Calculated properties

P (R-3m); optB86b-vdW; E_form: 0.13 eV atom⁻¹; vs expt.: P (red, triclinic): formation enthalpy -17.6 kJ/mol (298 K)
HfNi4P2 (P4_2/mnm); r²SCAN; E_form: -0.80 eV atom⁻¹